First-principles data

amorphous HfO₂ with 6.7 F atoms/nm², intact adsorbed SiCl4, surface coverage 0.84 nm⁻² | r²SCAN on r²SCAN+rVV10 geometries (remark: one small patch, and a learned potential made the glass; the surface is metastable, as it has a lower form; at best metastable, as a reacted form is lower) | change in vacuum level on adsorption (after minus before): -0.39 eV
adsorbate-free Ge(100) with buckled Ge-Ge dimers in a p(2×2) arrangement, intact adsorbed N2H4, surface coverage 0.78 nm⁻² | r²SCAN on r²SCAN+rVV10 geometries | change in vacuum level on adsorption (after minus before): -0.46 eV
α-cristobalite SiO₂ (101) with silanol number α_OH = 4.9 nm⁻² (single silanols), reacted Ga(NEt2)3 (turned into C12H31GaN3 (with H from the slab, on O)), surface coverage 0.61 nm⁻² | r²SCAN on r²SCAN+rVV10 geometries (remark: other products may be lower) | change in vacuum level on adsorption (after minus before): -0.91 eV
Si(100)-(2×1) with one OH and one H coadsorbed on each dimer in a non-alternating arrangement along the row, intact adsorbed N2H4, surface coverage 0.85 nm⁻² | r²SCAN on r²SCAN+rVV10 geometries (remark: the surface is metastable, as it has a lower form) | change in vacuum level on adsorption (after minus before): -0.57 eV